Computed values

| Compound | Space group | Case | Method | Remark | Result |
|---|---|---|---|---|---|
| a-InGaO (In:Ga = 2:1) | - | In atom (bonded to 6 O; 3.81 Å from the defect) at an O vacancy (charge 0; the missing O was bonded to 2 In and 1 Ga; nearest metals Ga at 1.6 Å, In at 1.9 Å, In at 2.6 Å, Ga at 3.1 Å and In at 3.6 Å) | r²SCAN | such values missed their lab check, which had only other elements; a learned potential made the glass; the sign means little, as η is near 1 | ¹¹⁵In C_Q 243 MHz; η_Q 0.90 |
| reaction of Ta(CH3)3ClI with HI to form Ta(CH3)3I2 and HCl in the gas phase | - | - | ωB97X-D3(BJ) | - | length of the reacting Ta–Cl bond in the first reactant 2.32 angstrom; Mayer bond order of the first reactant's reacting tantalum–chlorine bond 1.12; Hirshfeld atomic charge on tantalum in reactant 1 0.65 e; bond distance d(H–I) (reactant 2, reacting bond) 1.61 angstrom; MBO of the reacting H–I bond in reactant 2 0.99 |
| titanium | P63/mmc | free-standing (0001) nanofilm (thickness 2.32 nm), 10-layer slab at 300 K, current in the [11-20] direction, from site projections within atomic spheres | r²SCAN | magnetic here, unlike the bulk, perhaps spuriously; functionals differ widely on its moments | fraction of the ballistic conductance carried by layer 1 from the top 9.7 %; fraction of the ballistic conductance carried by layer 2 from the top 9.2 %; fraction of the ballistic conductance carried by layer 3 from the top 10.4 %; fraction of the ballistic conductance carried by layer 4 from the top 9.7 %; fraction of the ballistic conductance carried by layer 5 from the top 10.9 % |
| Pd at the Σ17 (410)[001] symmetric tilt grain boundary in fcc Cu | - | one solute atom per 0.79 nm² | r²SCAN | not checked against measurements | surface segregation energy from a substitutional site in bulk Cu, solute at its most stable site on either fracture surface (negative if bound) -0.14 eV |
| the reaction SiCl2F* → SiClF* + Cl* on Si/Ti-terminated Ti5Si3(0001) | - | - | rev-vdW-DF2 | not checked against measurements; the program warned about an electronic state | reaction energy for separately adsorbed reactants and products -1.41 eV |
| the reaction SiClCH3* → SiCH3* + Cl* on Si-terminated HfSi(210) (axes b < c < a) | - | - | rev-vdW-DF2 | this method missed its lab check; the saddle has no imaginary mode on a rigid slab; the top lies below the separated reactants or products | energy barrier for the surface reaction from the adsorbed initial state 0.08 eV |
| ordered In0.25Al0.75P | P-43m | titanium-on-aluminum substitution, chemically ordered alloy | r²SCAN | the spin is unsure | number of unpaired spins in charge state +1 0.0; number of unpaired spins in charge state 0 1; number of unpaired spins in charge state -1 2; local magnetic moment on the Ti atom in charge state 0, within its PAW sphere 0.88 μ_B; local magnetic moment on the Ti atom in charge state -1, within its PAW sphere 1.44 μ_B |
| SiCl3N(CH3)2* dissociation to N(CH3)2* and SiCl3* on the Si termination of ZrSi2(021) (c < a < b setting) | - | - | harmonic transition-state theory on r²SCAN+rVV10//rev-vdW-DF2 | the same calculation in rev-vdW-DF2 missed its lab check on barriers; a lower path, on which other bonds change too, may exist; only an estimate, as no saddle converged | decadic logarithm of the forward rate coefficient in s⁻¹ at 200 °C -3.4; decadic logarithm of the forward rate coefficient in s⁻¹ at 300 °C -0.6; decadic logarithm of the forward rate coefficient in s⁻¹ at 400 °C 1.3; log₁₀(k_−1/s⁻¹), reverse step, per site with θ = 1 for each reacting adsorbate, T = 300 °C -12.1; log10 of the reaction probability per gas-surface collision at 300 °C -12.5 |
| hydroxylated m-HfO2(-111) with terminal and bridging OH coverages of 2.3 and 2.3 nm⁻² | - | Hf atom (in C16H41HfN4; bonded to 4 N, and to O of the surface) of reacted Hf(NEt2)4 (turned into C16H41HfN4 (with H from the slab, on O)), at a coverage of 0.57/nm² | r²SCAN ΔSCF on r²SCAN+rVV10 geometries | its lab check passed, but had no case like this; its calibration, in a metal, may not carry over; other products may be lower; less sure for a transition metal in a compound | Hf 4f7/2 binding energy (referenced to the vacuum level of the adsorbate-free surface, calibrated to one measured line) 20.10 eV |
| hydroxylated m-ZrO2(-111) (4.5 bridging OH nm⁻²) | - | reaction O-H* + (O)2Zr(NEtMe)2* → (O)3Zr(NEtMe)* + HNEtMe (later ligand exchange; following O-H* + Zr(NEtMe)4 → O-Zr(NEtMe)3* + HNEtMe and then O-H* + O-Zr(NEtMe)3* → (O)2Zr(NEtMe)2* + HNEtMe; the grafted Zr is bonded to four O of the surface), simulation cell of area 1.33 nm² | r²SCAN+rVV10 | this method missed its lab check on barriers; may be largely strain | ΔE‡ from an intermediate 0.69 eV; E(TS) − E(adsorbed products) 0.48 eV |
| AsH3 on anatase TiO2(101) after fluorination to 5.2 terminal and 5.2 bridging F per nm² | - | coverage 0.86 × 10¹⁴ cm⁻², molecular state | r²SCAN+rVV10 | - | minimum non-bonding separation of adsorbate As from surface Ti 4.24 angstrom; largest change in d(As–H) from the free to the adsorbed molecule -0.001 angstrom |
| α-alumina | - | lanthanum-hafnium pair (La(Al)–Hf(Al)), lowest-energy configuration for each charge state | HSE | the supercell may bias an open shell's anisotropy; not checked against measurements | slope of the defect formation energy versus biaxial strain in the (001) plane (tensile positive) for charge state 0 -994 meV/%; ∂E_form/∂ε for [100] uniaxial loading with free lateral relaxation, tensile strain positive, charge 0 -348 meV/% |
| pristine molybdenum (110) substrate | - | C atom (bonded to O and Co) of intact adsorbed Co(CO)3(NO), at a coverage of 0.89/nm² | RPBE ΔSCF on r²SCAN+rVV10 geometries | not checked against measurements | C 1s BE shift (adsorbate-free surface WF added, ref. C bound to O and Co in Co(CO)3(NO) gas) -3.38 eV |
| quartz-type germanium dioxide | - | yttrium-on-germanium substitution, charge +1, spin 1, about C1 symmetry, nucleus: O with 1 Ge at 1.81 Å and 1 Y at 2.44 Å, 2.91 Å from the atom with the most spin | DD-PBE0 on HSE06 geometries | a lower, rearranged state exists; the ground state is unsure | isotropic ¹⁷O hyperfine constant A_iso -26.8 MHz; ¹⁷O anisotropic hfi parameter (A∥ − a)/2 -69.1 MHz; quadrupolar coupling constant χ of oxygen-17 -14.5 MHz; Voronoi spin population of the atom 0.945 electrons |
| C substituting for O near the a-HfO2/a-In3GaZn2O8 interface | - | a-In3GaZn2O8 side of interface 1, d = 0.5 Å | HISS | one site in one model; one charge is only metastable; the glass itself may hold the carrier; includes a wider rearrangement of the stack; the same calculation in HSE06 missed its lab check | thermodynamic charge-state transition energy (+2/+1) measured from the valence band top of amorphous In3GaZn2O8 3.89 eV; thermodynamic charge-state transition energy (+2/-2) measured from the valence band top of amorphous In3GaZn2O8 3.52 eV; thermodynamic charge-state transition energy (+1/0) measured from the valence band top of amorphous In3GaZn2O8 3.34 eV; thermodynamic charge-state transition energy (0/-1) measured from the valence band top of amorphous In3GaZn2O8 3.32 eV |
| H interstitial near the o-HfO2(100)/a-SiO2 interface | - | on the a-SiO2 side, 2.8 Å from interface 2, bonds: 1 O at charge +1, 1 Hf and 1 Si at charge -1 | HSE | one site in one model; one charge is only metastable; its depth differs with its charge; this method missed its lab check; includes rebonding | mass-weighted displacement ΔQ between charge states +1 and 0 6.8 amu^½ Å |
| amorphous oxide with a metal composition of In:Ga:Zn = 1:1:4 | - | In atom (bonded to 5 O; 3.81 Å from the defect) at an O vacancy holding one H (charge +1; as H on metal; the missing O was bonded to 1 In and 3 Zn; nearest metals Zn at 1.8 Å, Zn at 1.8 Å, Zn at 2.0 Å, In at 2.4 Å and Ga at 3.6 Å) | HSE06 on r²SCAN geometries | such values missed their lab check, which had only other elements; a learned potential made the glass | ¹¹⁵In C_Q 246 MHz |
| subsurface interstitial B under the Al-terminated NiAl(100) surface | - | 1.5 B atoms/nm², most stable site up to 2.15 Å deep | rev-vdW-DF2 | this method missed its lab check on pure metals; a host atom moved far off its site; metastable, as a structure with a displaced host atom lies lower | energy relative to the B adatom 1.80 eV |
| gas-phase reaction between SiCl(CH3)3 and OH yielding SiCl(CH2)(CH3)2 and H2O by abstraction | - | - | transition-state theory with Eckart tunneling on CCSD(T)//ωB97X-D3(BJ) | this method's rates of abstraction were about tenfold off measurements | decadic logarithm of the reaction rate constant in cm³ per molecule per second at 100 °C in the high-pressure limit -13.4; decadic logarithm of the reaction rate constant in cm³ per molecule per second at 200 °C in the high-pressure limit -13.2; decadic logarithm of the reaction rate constant in cm³ per molecule per second at 300 °C in the high-pressure limit -13.1; decadic logarithm of the reaction rate constant in cm³ per molecule per second at 400 °C in the high-pressure limit -12.9 |
| the gas-phase ligand exchange B(CH3)3 + SiH3N(CH3)2 → B(CH3)2(N(CH3)2) + SiH3CH3 | - | - | transition-state theory with Eckart tunneling on PW6B95-D3(BJ)//ωB97X-D3(BJ) | not checked against measurements | decadic logarithm of the reaction rate constant in cm³ per molecule per second at 100 °C in the high-pressure limit -29.2; decadic logarithm of the reaction rate constant in cm³ per molecule per second at 200 °C in the high-pressure limit -26.6; decadic logarithm of the reaction rate constant in cm³ per molecule per second at 300 °C in the high-pressure limit -24.8; decadic logarithm of the reaction rate constant in cm³ per molecule per second at 400 °C in the high-pressure limit -23.5 |
| 4H-silicon carbide | - | sulfur-boron pair (S(C)–B(C)), lowest-energy configuration for each charge state | HSE | a charge isn't stable at this strain; not checked against measurements | thermodynamic transition level ε(0/-1) relative to the valence band maximum under -2% biaxial strain in the (001) plane 2.995 eV |
| a-SiOCN (11 at.% H, Si40O40N18C10H14 supercell) | - | reaction Si-N + CH3OH → Si-OCH3 + H-N of one molecule with one Si-N bond, one bond picked for low TS energy, r = 1.72 Å, attacked Si coordination: 1 O + 3 N, leaving N coordination: 1 H + 2 Si (116°, 116° to the bond) | r²SCAN+rVV10 | barely checked against measurements; the glass is a bond-switching model; probably about 0.2 eV too low, to judge by coupled cluster on molecules; the attacked bond doesn't fully break | barrier height ΔE‡ relative to the infinitely separated molecule and glass 0.07 eV; activation barrier ΔE‡ referenced to the molecule's most stable precursor state at the bond 1.05 eV |
| protonolysis reaction SnCl4 + HN(CH3)2 → Sn(N(CH3)2)Cl3 + HCl in the gas phase | - | - | ωB97X-D3(BJ) | - | entropy of the singlet transition state relative to the separated reactants at 298 K and 1 bar -158.3 J/(mol K); zero-point energy correction to the activation enthalpy from separated reactants (singlet pathway) -8.9 kJ/mol |
| reaction of GeCl4 with HN(CH3)2 to form GeCl3N(CH3)2 and HCl in the gas phase | - | - | transition-state theory with Eckart tunneling on PBE0-D3(BJ)//ωB97X-D3(BJ) | the same calculation in ωB97M-V missed its lab check on rates | decadic logarithm of the reaction rate constant in cm³ per molecule per second at 100 °C in the high-pressure limit -17.7; decadic logarithm of the reaction rate constant in cm³ per molecule per second at 200 °C in the high-pressure limit -17.1; decadic logarithm of the reaction rate constant in cm³ per molecule per second at 300 °C in the high-pressure limit -16.7; decadic logarithm of the reaction rate constant in cm³ per molecule per second at 400 °C in the high-pressure limit -16.3 |